Q: What does r2SCAN + SOC give for p-type transport in ordered Ge0.4375Si0.5625 in Pm (remark: The undoped crystal's own electrons and holes change the coefficient by 10 μV/K or more up to 10¹⁸ per cm³ at 600 K and up to 10¹⁹ at 900 K, and the second set's often at heavier doping and lower temperature too. Those values hang on the gap, and on giving electrons and holes the same relaxation time. r2SCAN usually makes a gap too narrow. HSE06 gives these bands a gap of 0.95 eV)?
A: The Seebeck coefficient at 600 K (doping 1e+18 per cm³) is 529 μV/K, the Seebeck coefficient at 600 K (doping 1e+19 per cm³) is 349 μV/K, the Seebeck coefficient at 600 K (doping 1e+20 per cm³) is 175 μV/K and the Seebeck coefficient at 600 K (doping 1e+21 per cm³) is 56 μV/K.

Q: What does HSE06 + SOC give for p-type transport in Li5SbO5 in C2/m?
A: The Seebeck coefficient at 600 K (doping 1e+18 per cm³) is 794 μV/K, the Seebeck coefficient at 600 K (doping 1e+19 per cm³) is 596 μV/K, the Seebeck coefficient at 600 K (doping 1e+20 per cm³) is 400 μV/K and the Seebeck coefficient at 600 K (doping 1e+21 per cm³) is 218 μV/K.

Q: What does HSE06 + SOC give for conduction electrons in Ba2Ti3O8 in C2/m?
A: The Seebeck coefficient at 600 K (doping 1e+18 per cm³) is -780 μV/K, the Seebeck coefficient at 600 K (doping 1e+19 per cm³) is -582 μV/K, the Seebeck coefficient at 600 K (doping 1e+20 per cm³) is -384 μV/K and the Seebeck coefficient at 600 K (doping 1e+21 per cm³) is -188 μV/K.

Q: What does HSE06 + SOC give for conduction electrons in La2MoO6 in I-42m?
A: The Seebeck coefficient at 600 K (doping 1e+18 per cm³) is -818 μV/K, the Seebeck coefficient at 600 K (doping 1e+19 per cm³) is -620 μV/K, the Seebeck coefficient at 600 K (doping 1e+20 per cm³) is -421 μV/K and the Seebeck coefficient at 600 K (doping 1e+21 per cm³) is -222 μV/K.

Q: What does HSE06 + SOC give for p-type transport in GeO in Pbcm?
A: The Seebeck coefficient at 600 K (doping 1e+18 per cm³) is 688 μV/K, the Seebeck coefficient at 600 K (doping 1e+19 per cm³) is 490 μV/K, the Seebeck coefficient at 600 K (doping 1e+20 per cm³) is 293 μV/K and the Seebeck coefficient at 600 K (doping 1e+21 per cm³) is 111 μV/K.

Task: estimate the HSE06 + SOC result for electrons in celestine (SrSO4) in Pnma.
Answer: Seebeck coefficient at 600 K (doping 1e+18 per cm³) -489 μV/K, Seebeck coefficient at 600 K (doping 1e+19 per cm³) -293 μV/K and Seebeck coefficient at 600 K (doping 1e+20 per cm³) -120 μV/K

Q: What does r2SCAN + SOC give for electrons in C6H4CdN4S2 in P21/m (remark: The electrons are so heavy that they may hop rather than move in bands, which the calculation assumes)?
A: The Seebeck coefficient at 600 K (doping 1e+18 per cm³) is -758 μV/K, the Seebeck coefficient at 600 K (doping 1e+19 per cm³) is -560 μV/K, the Seebeck coefficient at 600 K (doping 1e+20 per cm³) is -361 μV/K and the Seebeck coefficient at 600 K (doping 1e+21 per cm³) is -158 μV/K.

Task: estimate the HSE06 + SOC result for p-type transport in Mg2ZnCrN4 in I-42m.
Answer: Seebeck coefficient at 600 K (doping 1e+18 per cm³) 788 μV/K, Seebeck coefficient at 600 K (doping 1e+19 per cm³) 589 μV/K, Seebeck coefficient at 600 K (doping 1e+20 per cm³) 392 μV/K and Seebeck coefficient at 600 K (doping 1e+21 per cm³) 198 μV/K

Q: What does r2SCAN + SOC give for electrons in Rb2SnI6 in Fm-3m (remark: The undoped crystal's own electrons and holes change the coefficient by 10 μV/K or more up to 10¹⁸ per cm³ at 300 K, up to 10¹⁹ at 600 K and up to 10¹⁹ at 900 K, and the second set's often at heavier doping and lower temperature too. Those values hang on the gap, and on giving electrons and holes the same relaxation time. r2SCAN usually makes a gap too narrow. HSE06 gives these bands a gap of 0.56 eV)?
A: The Seebeck coefficient at 600 K (doping 1e+18 per cm³) is -91 μV/K, the Seebeck coefficient at 600 K (doping 1e+19 per cm³) is -138 μV/K and the Seebeck coefficient at 600 K (doping 1e+20 per cm³) is -82 μV/K.

Task: estimate the r2SCAN + SOC result for conduction electrons in chalcopyrite ZnSiAs2 in I-42d.
Answer: Seebeck coefficient at 600 K (doping 1e+18 per cm³) -606 μV/K, Seebeck coefficient at 600 K (doping 1e+19 per cm³) -409 μV/K, Seebeck coefficient at 600 K (doping 1e+20 per cm³) -224 μV/K and Seebeck coefficient at 600 K (doping 1e+21 per cm³) -95 μV/K

Task: estimate the r2SCAN + SOC result for conduction electrons in Zn2Sn2As3N in C2 (remark: The undoped crystal's own electrons and holes change the coefficient by 10 μV/K or more up to 10¹⁸ per cm³ at 300 K, up to 10¹⁹ at 600 K and up to 10¹⁹ at 900 K, and the second set's often at heavier doping and lower temperature too. Those values hang on the gap, and on giving electrons and holes the same relaxation time. r2SCAN usually makes a gap too narrow. HSE06 gives these bands a gap of 0.27 eV).
Answer: Seebeck coefficient at 600 K (doping 1e+18 per cm³) -53 μV/K and Seebeck coefficient at 600 K (doping 1e+19 per cm³) -82 μV/K

Task: estimate the r2SCAN + SOC result for p-type transport in BaSr2As2 in P-3m1.
Answer: Seebeck coefficient at 600 K (doping 1e+18 per cm³) 787 μV/K, Seebeck coefficient at 600 K (doping 1e+19 per cm³) 588 μV/K, Seebeck coefficient at 600 K (doping 1e+20 per cm³) 390 μV/K and Seebeck coefficient at 600 K (doping 1e+21 per cm³) 190 μV/K

Task: estimate the HSE06 + SOC result for p-type transport in Ag2ZnSiO4 in Pc.
Answer: Seebeck coefficient at 600 K (doping 1e+18 per cm³) 823 μV/K, Seebeck coefficient at 600 K (doping 1e+19 per cm³) 624 μV/K, Seebeck coefficient at 600 K (doping 1e+20 per cm³) 426 μV/K and Seebeck coefficient at 600 K (doping 1e+21 per cm³) 229 μV/K

Task: estimate the HSE06 + SOC result for holes in K2PtH4 in P42/mnm (remark: The holes are so heavy that they may hop rather than move in bands, which the calculation assumes).
Answer: Seebeck coefficient at 600 K (doping 1e+18 per cm³) 852 μV/K, Seebeck coefficient at 600 K (doping 1e+19 per cm³) 654 μV/K, Seebeck coefficient at 600 K (doping 1e+20 per cm³) 455 μV/K and Seebeck coefficient at 600 K (doping 1e+21 per cm³) 254 μV/K

Task: estimate the r2SCAN + SOC result for conduction electrons in shandite Co3InSnS2 (remark: The undoped crystal's own electrons and holes change the coefficient by 10 μV/K or more up to 10¹⁹ per cm³ at 300 K, up to 10²⁰ at 600 K and up to 10²¹ at 900 K, and the second set's often at heavier doping and lower temperature too. Those values, of which some even have their sign reversed, hang on the gap, and on giving electrons and holes the same relaxation time. r2SCAN usually makes a gap too narrow. HSE06 gives these bands a gap of 0.62 eV).
Answer: Seebeck coefficient at 600 K (doping 1e+18 per cm³) 68 μV/K, Seebeck coefficient at 600 K (doping 1e+19 per cm³) 46 μV/K, Seebeck coefficient at 600 K (doping 1e+20 per cm³) -161 μV/K and Seebeck coefficient at 600 K (doping 1e+21 per cm³) -229 μV/K

Q: What does r2SCAN + SOC give for conduction electrons in BaSr2S3 in P-3m1?
A: The Seebeck coefficient at 600 K (doping 1e+18 per cm³) is -592 μV/K, the Seebeck coefficient at 600 K (doping 1e+19 per cm³) is -395 μV/K, the Seebeck coefficient at 600 K (doping 1e+20 per cm³) is -205 μV/K and the Seebeck coefficient at 600 K (doping 1e+21 per cm³) is -61 μV/K.

Q: What does HSE06 + SOC give for electrons in GaZr2(PO4)3 in R-3c (remark: The electrons are so heavy that they may hop rather than move in bands, which the calculation assumes)?
A: The Seebeck coefficient at 600 K (doping 1e+18 per cm³) is -794 μV/K, the Seebeck coefficient at 600 K (doping 1e+19 per cm³) is -596 μV/K, the Seebeck coefficient at 600 K (doping 1e+20 per cm³) is -398 μV/K and the Seebeck coefficient at 600 K (doping 1e+21 per cm³) is -200 μV/K.

Task: estimate the HSE06 + SOC result for p-type transport in Zr3Ni3Sb4 in I-43d.
Answer: Seebeck coefficient at 600 K (doping 1e+18 per cm³) 179 μV/K, Seebeck coefficient at 600 K (doping 1e+19 per cm³) 502 μV/K, Seebeck coefficient at 600 K (doping 1e+20 per cm³) 320 μV/K and Seebeck coefficient at 600 K (doping 1e+21 per cm³) 138 μV/K

Q: What does r2SCAN + SOC give for conduction electrons in β-NaCaAlF6?
A: The Seebeck coefficient at 600 K (doping 1e+18 per cm³) is -514 μV/K, the Seebeck coefficient at 600 K (doping 1e+19 per cm³) is -318 μV/K and the Seebeck coefficient at 600 K (doping 1e+20 per cm³) is -140 μV/K.

Task: estimate the r2SCAN + SOC result for p-type transport in calcium ferrite-type CaAl2O4 in Pnma.
Answer: Seebeck coefficient at 600 K (doping 1e+18 per cm³) 730 μV/K, Seebeck coefficient at 600 K (doping 1e+19 per cm³) 532 μV/K, Seebeck coefficient at 600 K (doping 1e+20 per cm³) 336 μV/K and Seebeck coefficient at 600 K (doping 1e+21 per cm³) 158 μV/K

Q: What does HSE06 + SOC give for p-type transport in ordered Mg0.25Zn0.75S in I-42m?
A: The Seebeck coefficient at 600 K (doping 1e+18 per cm³) is 701 μV/K, the Seebeck coefficient at 600 K (doping 1e+19 per cm³) is 503 μV/K, the Seebeck coefficient at 600 K (doping 1e+20 per cm³) is 308 μV/K and the Seebeck coefficient at 600 K (doping 1e+21 per cm³) is 136 μV/K.

Q: What does HSE06 + SOC give for p-type transport in CuMg2InS4 in I-42m?
A: The Seebeck coefficient at 600 K (doping 1e+18 per cm³) is 771 μV/K, the Seebeck coefficient at 600 K (doping 1e+19 per cm³) is 572 μV/K, the Seebeck coefficient at 600 K (doping 1e+20 per cm³) is 376 μV/K and the Seebeck coefficient at 600 K (doping 1e+21 per cm³) is 188 μV/K.

Q: What does HSE06 + SOC give for p-type transport in Ba5SrTe6 in C2/m?
A: The Seebeck coefficient at 600 K (doping 1e+18 per cm³) is 568 μV/K, the Seebeck coefficient at 600 K (doping 1e+19 per cm³) is 371 μV/K, the Seebeck coefficient at 600 K (doping 1e+20 per cm³) is 188 μV/K and the Seebeck coefficient at 600 K (doping 1e+21 per cm³) is 72 μV/K.

Q: What does HSE06 + SOC give for conduction electrons in CuPt-type In0.5Ga0.5P?
A: The Seebeck coefficient at 600 K (doping 1e+18 per cm³) is -324 μV/K, the Seebeck coefficient at 600 K (doping 1e+19 per cm³) is -151 μV/K and the Seebeck coefficient at 600 K (doping 1e+20 per cm³) is -84 μV/K.

Task: estimate the DFT-HSE06 result for conduction electrons in CsDyS2 in R-3m.
Answer: Seebeck coefficient at 600 K (doping 1e+18 per cm³) -599 μV/K, Seebeck coefficient at 600 K (doping 1e+19 per cm³) -402 μV/K, Seebeck coefficient at 600 K (doping 1e+20 per cm³) -211 μV/K and Seebeck coefficient at 600 K (doping 1e+21 per cm³) -69 μV/K

Q: What does HSE06 + SOC give for holes in Ba2OTe in P4/nmm?
A: The Seebeck coefficient at 600 K (doping 1e+18 per cm³) is 649 μV/K, the Seebeck coefficient at 600 K (doping 1e+19 per cm³) is 452 μV/K, the Seebeck coefficient at 600 K (doping 1e+20 per cm³) is 259 μV/K and the Seebeck coefficient at 600 K (doping 1e+21 per cm³) is 99 μV/K.

Task: estimate the HSE06 + SOC result for conduction electrons in BaZrV2O8 in P-3m1.
Answer: Seebeck coefficient at 600 K (doping 1e+18 per cm³) -683 μV/K, Seebeck coefficient at 600 K (doping 1e+19 per cm³) -485 μV/K, Seebeck coefficient at 600 K (doping 1e+20 per cm³) -291 μV/K and Seebeck coefficient at 600 K (doping 1e+21 per cm³) -121 μV/K

Task: estimate the HSE06 + SOC result for electrons in Hg2Cd2ZnTe5 in I-4m2.
Answer: Seebeck coefficient at 600 K (doping 1e+18 per cm³) -240 μV/K and Seebeck coefficient at 600 K (doping 1e+19 per cm³) -95 μV/K

Task: estimate the r2SCAN + SOC result for holes in Sc2TeS2 in Immm (remark: The undoped crystal's own electrons and holes change the coefficient by 10 μV/K or more up to 10¹⁸ per cm³ at 900 K, and the second set's often at heavier doping and lower temperature too. Those values hang on the gap, and on giving electrons and holes the same relaxation time. r2SCAN usually makes a gap too narrow. HSE06 gives these bands a gap of 1.43 eV).
Answer: Seebeck coefficient at 600 K (doping 1e+18 per cm³) 480 μV/K, Seebeck coefficient at 600 K (doping 1e+19 per cm³) 287 μV/K, Seebeck coefficient at 600 K (doping 1e+20 per cm³) 134 μV/K and Seebeck coefficient at 600 K (doping 1e+21 per cm³) 76 μV/K

Task: estimate the r2SCAN + SOC result for conduction electrons in SrCa3Ti4O12 in Pm.
Answer: Seebeck coefficient at 600 K (doping 1e+18 per cm³) -719 μV/K, Seebeck coefficient at 600 K (doping 1e+19 per cm³) -521 μV/K, Seebeck coefficient at 600 K (doping 1e+20 per cm³) -326 μV/K and Seebeck coefficient at 600 K (doping 1e+21 per cm³) -149 μV/K

Task: estimate the HSE06 + SOC result for conduction electrons in Ta2PdSe2S4 in C2/m.
Answer: Seebeck coefficient at 600 K (doping 1e+18 per cm³) -13 μV/K, Seebeck coefficient at 600 K (doping 1e+19 per cm³) -14 μV/K, Seebeck coefficient at 600 K (doping 1e+20 per cm³) -23 μV/K and Seebeck coefficient at 600 K (doping 1e+21 per cm³) -38 μV/K

Q: What does r2SCAN + SOC give for conduction electrons in La2CuS4 in P2_1/c?
A: The Seebeck coefficient at 600 K (doping 1e+18 per cm³) is -740 μV/K, the Seebeck coefficient at 600 K (doping 1e+19 per cm³) is -541 μV/K, the Seebeck coefficient at 600 K (doping 1e+20 per cm³) is -343 μV/K and the Seebeck coefficient at 600 K (doping 1e+21 per cm³) is -144 μV/K.